First-principles data

* ThSi2-type YSi2(110) surface, d_slab = 8.3 Å: HISS theoretical energy gap 0.00 eV; vs experiment: bulk YSi2 (phase not stated): band gap = 0 eV (metallic, no gap)
* Cr-Pt-Ni compound CrPtNi6 in Fmmm: HISS theoretical energy gap 0.00 eV
* Co-Rh-Ni-Al compound Co3Rh2NiAl6 in Immm: HISS theoretical energy gap 0.00 eV
* zirconium tantalum tin selenide (Zr2TaSnSe8) in Pm, two-dimensional crystal, 1-layer slab: HISS theoretical energy gap 0.00 eV
* potassium manganese telluride (KMnTe2) in I-4m2, (100) facet, d_slab = 10.7 Å: DFT (PBEsol) theoretical energy gap 0.00 eV
* WVO4 in Pmn21, (100) surface, 7.0 Å film: hybrid DFT (HSE06) (remark: doubtful) theoretical energy gap 0.66 eV
* V-Ru-Fe compound V3Ru2Fe2 in R-3m, (0001) facet, d_slab = 11.8 Å: DFT (PBEsol) (remark: doubtful) theoretical energy gap 0.00 eV
* PdGeSe4 in P2/m, sheet, 1 layer: HSE12s theoretical energy gap 0.96 eV
* calcium gold bismuth selenide (CaAuBiSe3) in P21/m, (010) facet, d_slab = 6.0 Å: GW (G0W0@PBEsol) theoretical energy gap 3.06 eV
* ZnGaNO(010) surface in Pmc21, d_slab = 16.7 Å: HSE12s theoretical energy gap 2.52 eV
* Mg-Rh compound Mg2Rh in I4/mmm, (110) facet, d_slab = 6.7 Å: DFT (r2SCAN) theoretical energy gap 0.00 eV
* Hf2V2S4TeSe3, sheet: DFT (r2SCAN) theoretical energy gap 0.00 eV
* rhodium arsenide (RhAs) in Pnma, (100) facet, d_slab = 14.1 Å: hybrid DFT (HSE06) theoretical energy gap 0.00 eV; vs experiment: bulk RhAs (B31, Pnma): band gap = 0 eV (a metal, no gap)
* Mn-Ni-Cu compound MnNi2Cu in I4/mmm: HSEsol theoretical energy gap 0.00 eV
* Ta-Nb-Pd-Ag compound TaNbPd10Ag4 in Cmmm: DFT (PBEsol) theoretical energy gap 0.00 eV
* Ti3Ag in P4/nmm: SCAN+rVV10 theoretical energy gap 0.00 eV